rhombohedral AuNiPd2(11-20) surface (R-3m, no. 166), 5.5 Å film by AM05 -> net spin moment 0.35 Bohr magnetons per atom
tetragonal NiTi4Zn(110) surface (P4/mmm, no. 123), 8.4 Å film by WC -> net spin moment 0.27 Bohr magnetons per atom
SrMnRhGe2 (I-4m2) by DFT-PBEsol -> net spin moment 0.48 Bohr magnetons per atom
orthorhombic AlNi5 (Pmmn, no. 59) by DFT-r2SCAN -> net spin moment 0.32 Bohr magnetons per atom
monoclinic MnS3Zr(100) surface (P21/m, no. 11), 13.9 Å film by DFT-HSE06 -> net spin moment 0.97 Bohr magnetons per atom
Ag2CrO2, (10-10) film, about 10 Å thick, with Au for the outermost Ag by vdW-DF-cx -> net spin moment 0.52 Bohr magnetons per atom
NbMn4P2 (P42/mnm), (100) surface, 6.7 Å film by DFT-PBEsol (remark: doubtful) -> net spin moment 0.66 Bohr magnetons per atom
hexagonal Br3RbV(10-10) surface (P63/mmc, no. 194), 12.7 Å film by DFT-HSE06 -> net spin moment 0.60 Bohr magnetons per atom
monoclinic Fe4Pd3Pt2 (C2/m, no. 12) by DFT-PBEsol -> net spin moment 1.50 Bohr magnetons per atom
rhombohedral Cr2GeSe6V (R3, no. 146) by DFT-HSE06 -> net spin moment 0.71 Bohr magnetons per atom
ScMnSi (Pnma) by DFT-r2SCAN -> net spin moment 1.10 Bohr magnetons per atom
LiO6Si2Ti pyroxene(001) surface, 9.9 Å film by DFT-r2SCAN -> net spin moment 0.00 Bohr magnetons per atom
monoclinic Hf2Se10V2Zr (C2/m, no. 12), sheet, 1 layer by rVV10 -> net spin moment 0.16 Bohr magnetons per atom
rhombohedral CoCu3Pt3(11-20) surface (R3m, no. 160), 4.0 Å film by DFT (LDA) -> net spin moment 0.37 Bohr magnetons per atom
CoGeNi, (10-10) film, about 11 Å thick (on the ordered crystal's own axes) by DFT-PBEsol (remark: doubtful) -> net spin moment 0.18 Bohr magnetons per atom
tetragonal ClFeMoO4 (P4/nmm, no. 129), sheet, 1 layer by DFT-HSE06 (remark: not the ground state) -> net spin moment 0.71 Bohr magnetons per atom
trigonal Ga2GeMn2(10-10) surface (P-3m1, no. 164), 7.1 Å film by DFT-r2SCAN -> net spin moment 1.37 Bohr magnetons per atom
tetragonal CuMn2Ni2Pd (I4/mmm, no. 139) by DFT-r2SCAN -> net spin moment 1.58 Bohr magnetons per atom
rhombohedral IrO12RuSr8 (R-3, no. 148) by DFT-PBEsol -> net spin moment 0.14 Bohr magnetons per atom
monoclinic Cu2F6La(010) surface (C2/m, no. 12), 4.1 Å film by DFT-r2SCAN -> net spin moment 0.11 Bohr magnetons per atom
tetragonal Al5MnPd4 (P4/mmm, no. 123) by DFT (LDA) -> net spin moment 0.12 Bohr magnetons per atom
ScMnGe (P4/nmm) by PBEsol+SOC -> net spin moment 0.71 Bohr magnetons per atom
Sc2Co3Al, (10-10) film, about 9 Å thick (on the ordered crystal's own axes), with Fe for the outermost Co by DFT (LDA) -> net spin moment 0.26 Bohr magnetons per atom
Zr5Sc3Fe2Co6 (C2) by GAM -> net spin moment 0.28 Bohr magnetons per atom
Pt, (111) film, about 9 Å thick, with Ni for the outermost Pt by DFT-PBEsol -> net spin moment 0.59 Bohr magnetons per atom
triclinic CsSSe2V(010) surface (P-1, no. 2), 19.7 Å film by r2SCAN+rVV10 -> net spin moment 0.27 Bohr magnetons per atom
2H-Se2V, sheet, 1 layer by HLE17 -> net spin moment 0.33 Bohr magnetons per atom
tetragonal Al5Fe2Ti(100) surface (I4/mmm, no. 139), 5.9 Å film by DFT-r2SCAN -> net spin moment 0.70 Bohr magnetons per atom
orthorhombic Cl5CsKNi (Imm2, no. 44) by DFT (LDA) -> net spin moment 0.12 Bohr magnetons per atom
tetragonal Ga3Ti5(101) surface (I4/mcm, no. 140), 4.4 Å film by DFT-PBEsol -> net spin moment 0.00 Bohr magnetons per atom
rhombohedral Co4Pd(11-20) surface (R-3m, no. 166), 6.3 Å film by DFT-PBEsol -> net spin moment 1.48 Bohr magnetons per atom
AlCo3Pt2, (110) film, about 8 Å thick ({110} on the underlying tetragonal axes), with Cu for the outermost Al by BLYP -> net spin moment 0.88 Bohr magnetons per atom